Calculated properties

Pt2S2SeTe(0 1 0) slab (Cm, #8), 3.8 Å film
functional: GGA-PBE
EA: 4.32 eV

Ge2STe (Cm), (010) surface, 9.9 Å film
functional: GGA-PBEsol
EA: 4.17 eV

ZrTiO4 (C2/m), (001) surface, 14.4 Å film
functional: GGA-PBEsol
EA: 3.68 eV

ZrO2 (P42/nmc), (100) surface, 14.3 Å film
functional: GGA-PBEsol
remark: doubtful: the cells may differ in a second way, such as a distortion that only some of them made, so their differences needn't come from the stated change
EA: 2.31 eV
lab value: ZrO2 (phase not stated): electron affinity 2.5 eV